{"compound": "Au1 Mg2 Y1", "space_group": "#63", "method": "DFT (r2SCAN)", "principal EFG component Vzz at the Y site [×10²¹ V/m²]": 6.26, "Y quadrupolar asymmetry parameter ηQ": 0.24, "principal EFG component Vzz at the Mg site [×10²¹ V/m²]": -0.81, "Mg quadrupolar asymmetry parameter ηQ": 0.76, "unsigned quadrupole coupling constant (QCC) of Mg [MHz]": 3.88, "highest pure quadrupole resonance frequency of magnesium [MHz]": 1.07}
{"compound": "Mn1 Rh6 Sn1", "space_group": "#123", "method": "DFT (r2SCAN)", "average Bader charge of Mn [e]": 0.92, "average Bader charge of Rh [e]": -0.30, "average Bader charge of Sn [e]": 0.90}
{"compound": "Pb2 Pt1", "space_group": "#140", "method": "DFT (r2SCAN)", "intraband plasma frequency [eV]": 5.26, "rms band velocity at the Fermi level [×10⁵ m/s]": 7.38, "ρ·λ [×10⁻¹⁶ Ω m²]": 13.9, "ħω_p,min [eV]": 4.27, "ωp,max [eV]": 5.69, "ρ × λ (best axis) [×10⁻¹⁶ Ω m²]": 12.1}
{"compound": "B4 Cu1 Li6 O10", "space_group": "#2", "method": "hybrid DFT (HSE06)", "theoretical minimum direct energy gap [eV]": 4.79}
{"compound": "Au2 Pd9 Pt1", "space_group": "#123", "method": "DFT (r2SCAN)", "volume per atom [Å3/atom]": 15.4}
{"compound": "C14H16Cl2N4O4", "space_group": "#15", "method": "r²SCAN+rVV10 shifted to the HSE06 gap", "photon energy at which the direct absorption coefficient reaches 1 μm⁻¹ [eV]": 4.06, "theoretical energy difference ΔE (absorption onset minus band gap) [eV]": 0.06, "photon energy at which the direct absorption coefficient reaches 10 μm⁻¹ [eV]": 4.11, "α_direct at λ = 589 nm [per μm]": 0.00, "ideal solar cell efficiency for a 0.5 μm thick absorber with direct absorption only [%]": 0.0}
{"compound": "Ta3PdN", "space_group": "Cmcm", "method": "DFT (r2SCAN)", "Fermi-level DOS projected onto Ta 5d orbitals (per eV per Ta atom)": 0.64, "Fermi-level DOS projected onto Pd 4d orbitals (per eV per Pd atom)": 0.29, "Fermi-level DOS projected onto N 2p orbitals (per eV per N atom)": 0.045}
{"compound": "Mo2 Pt1 Rh5", "space_group": "#38", "method": "DFT (r2SCAN)", "K0 [GPa]": 295}